Computed values

## AuNiSb2 [P-3m1, trigonal]
LDA results
calculated electronic band gap: 0.00 eV

## CaLuScTe2Se2 [P2/m]
PBE results
calculated electronic band gap: 0.52 eV

## CoAg2Cu2 [R3m], +1.5% biaxial strain in the (0001) plane
r²SCAN results
calculated electronic band gap: 0.00 eV

## RuCoNi2Si8 [R3m], at 8 GPa
r²SCAN results
calculated electronic band gap: 0.00 eV